HSE06+D3 predicts that a 2D sheet of Tl2O2ClBr (Pmm2) (thickness 1 layer) has a calculated bandgap energy of 2.10 eV.